Calculated properties

crystal; symmetry; theory; remark; ΔE_mix vs. Cm TaNbN and Cm TaVN [meV per atom]
Ta₃NbV₂N₃; P1, triclinic; MS2; doubtful: it includes the strain energy of another functional's geometry; 14.17